{"formula": "a regular O atom near the interface of amorphous Al2O3 on amorphous InGaZn4O7", "case": "3.0 Å into the amorphous Al2O3 from interface 1, total charge +1, reaction: O-H → H on another O, sought towards the channel's middle", "xc": "r2SCAN + transition-state theory with a kT/h prefactor", "remark": "one path at one site in one model; not checked against measurements", "log10(kf/s⁻¹) with zero-point energy correction at 125 °C": 8.9, "log10(kf/s⁻¹) with zero-point energy correction at 400 °C": 10.7, "log10(k_rev/s⁻¹) with zero-point energy correction at 125 °C": -7.6, "log10(k_rev/s⁻¹) with zero-point energy correction at 400 °C": 1.0}
{"formula": "O vacancy near the interface in HfO2/SiO2/Si(001)", "case": "0.3 Å into the Si from interface 1, the upper (001) face of Si against SiO2, total charge +1, reaction: Si-H-Si → Si-Si + H on a nearby anion", "xc": "r2SCAN + transition-state theory with a kT/h prefactor", "remark": "one path at one site in one model; not checked against measurements", "log10(kf/s⁻¹) with zero-point energy correction at 125 °C": -14.6, "log10(kf/s⁻¹) with zero-point energy correction at 400 °C": -3.1}
{"formula": "regular Si–Si bond near the Si(001)/SiO2 interface", "case": "0.2 Å into the amorphous SiO2 from interface 2, total charge 0, reaction: Si-Si + NH3 → Si-NH2 + H-Si", "xc": "HISS + transition-state theory with a kT/h prefactor", "remark": "one path at one site in one model; the bonds that change differ from those named; not checked against measurements", "log10(kf/s⁻¹) with zero-point energy correction at 125 °C": -26.7, "log10(kf/s⁻¹) with zero-point energy correction at 400 °C": -10.3, "log10(k_rev/s⁻¹) with zero-point energy correction at 125 °C": 0.0, "log10(k_rev/s⁻¹) with zero-point energy correction at 400 °C": 5.5}
{"formula": "a Si dangling bond (backed by two C and one N) near the interface of nitrided SiO2 on 4H-SiC(11-20)", "case": "0.6 Å into the 4H-SiC from interface 2, total charge 0, reaction: Si• + NH3 → Si-NH2 + H", "xc": "r2SCAN+rVV10 + transition-state theory with a kT/h prefactor", "remark": "one path at one site in one model; the bonds that change differ from those named; not checked against measurements", "log10(kf/s⁻¹) with zero-point energy correction at 125 °C": -6.0, "log10(kf/s⁻¹) with zero-point energy correction at 400 °C": 1.9, "log10(k_rev/s⁻¹) with zero-point energy correction at 125 °C": 4.6, "log10(k_rev/s⁻¹) with zero-point energy correction at 400 °C": 8.2}
{"formula": "a Si dangling bond (backed by three Si) near the interface of Si2N2O on Si(001)", "case": "1.0 Å into the Si from interface 2, total charge 0, reaction: Si-H + H′2 → Si-H′ + HH′", "xc": "HISS + transition-state theory with a kT/h prefactor", "remark": "one path at one site in one model; the same calculation in HSE06 missed its lab check", "log10(kf/s⁻¹) with zero-point energy correction at 125 °C": -12.8, "log10(kf/s⁻¹) with zero-point energy correction at 400 °C": -2.1, "log10(k_rev/s⁻¹) with zero-point energy correction at 125 °C": -12.8, "log10(k_rev/s⁻¹) with zero-point energy correction at 400 °C": -2.1}
{"formula": "near-interface trivalent silicon (two Si back bonds, one O back bond), HfO2 on Si(001)", "case": "0.6 Å into the Si from interface 2, the lower (001) face of Si against HfO2, total charge 0, reaction: Si• + H2 → Si-H + H", "xc": "r2SCAN+rVV10 + transition-state theory with a kT/h prefactor", "remark": "one path at one site in one model; the released atom ends up bonded, not free; the same calculation in HSE06 missed its lab check", "log10(kf/s⁻¹) with zero-point energy correction at 125 °C": 6.5, "log10(kf/s⁻¹) with zero-point energy correction at 400 °C": 9.4, "log10(k_rev/s⁻¹) with zero-point energy correction at 125 °C": 6.0, "log10(k_rev/s⁻¹) with zero-point energy correction at 400 °C": 9.0}
{"formula": "•Ge≡Ge3 defect near the SiO2/Ge(001) interface", "case": "0.7 Å into the Ge from interface 1, total charge 0, reaction: Ge• + H2 → Ge-H + H", "xc": "RPBE + transition-state theory with a kT/h prefactor", "remark": "one path at one site in one model; not checked against measurements", "log10(kf/s⁻¹) with zero-point energy correction at 125 °C": -8.8, "log10(kf/s⁻¹) with zero-point energy correction at 400 °C": 0.3}
{"formula": "N3≡Si• dangling bond near the Si3N4/GaN polar-face interfaces", "case": "1.0 Å into the amorphous Si3N4 from interface 2, the N face, (000-1), of GaN against Si3N4, total charge 0, reaction: Si-H + NH3 → Si-NH2 + H2", "xc": "RPBE + transition-state theory with a kT/h prefactor", "remark": "one path at one site in one model; not checked against measurements", "log10(kf/s⁻¹) with zero-point energy correction at 125 °C": -8.3, "log10(kf/s⁻¹) with zero-point energy correction at 400 °C": 0.6, "log10(k_rev/s⁻¹) with zero-point energy correction at 125 °C": -1.3, "log10(k_rev/s⁻¹) with zero-point energy correction at 400 °C": 4.8}
{"formula": "interfacial Ge dangling bond (O₂Ge back-bonds) at the Ge(001)/GeO2 interface, structural model 2", "case": "1.1 Å into the amorphous GeO2 from interface 1, total charge +1, reaction: Ge-H + H on an anion → bare Ge + H2", "xc": "HISS + transition-state theory with a kT/h prefactor", "remark": "one path at one site in one model; the bonds that change differ from those named; not checked against measurements", "log10(kf/s⁻¹) with zero-point energy correction at 125 °C": -6.8, "log10(kf/s⁻¹) with zero-point energy correction at 400 °C": 1.5, "log10(k_rev/s⁻¹) with zero-point energy correction at 125 °C": 4.3, "log10(k_rev/s⁻¹) with zero-point energy correction at 400 °C": 8.1}
{"formula": "an O vacancy near the interface of Al2O3 on Al0.25Ga0.75N(0001)", "case": "0.8 Å into the amorphous Al2O3 from interface 1, the Ga face, (0001), of Al0.25Ga0.75N against Al2O3, total charge 0, reaction: the O vacancy + H2 → 2 H on its cations", "xc": "RPBE + transition-state theory with a kT/h prefactor", "remark": "one path at one site in one model; an end point may not be fully relaxed; more than one step, with one saddle converged; not checked against measurements", "log10(kf/s⁻¹) with zero-point energy correction at 125 °C": 6.2, "log10(kf/s⁻¹) with zero-point energy correction at 400 °C": 9.2}
{"formula": "V_O near the a-HfO2/a-InGaZnO4 interface", "case": "1.1 Å into the amorphous HfO2 from interface 1, total charge +2, reaction: H in the O vacancy + H on a nearby anion → the vacancy + H2", "xc": "HISS + transition-state theory with a kT/h prefactor", "remark": "one path at one site in one model; the H2 is bound to the site; not checked against measurements", "log10(kf/s⁻¹) with zero-point energy correction at 125 °C": 4.4, "log10(kf/s⁻¹) with zero-point energy correction at 400 °C": 8.1}
{"formula": "regular network O atom close to the interface of amorphous HfO2 on amorphous In3GaZn2O8", "case": "4.0 Å into the amorphous In3GaZn2O8 from interface 1, total charge +1, reaction: O-H → H on another O, sought towards the channel's middle", "xc": "HISS + transition-state theory with a kT/h prefactor", "remark": "one path at one site in one model; not checked against measurements", "log10(kf/s⁻¹) with zero-point energy correction at 125 °C": 10.2, "log10(kf/s⁻¹) with zero-point energy correction at 400 °C": 11.6}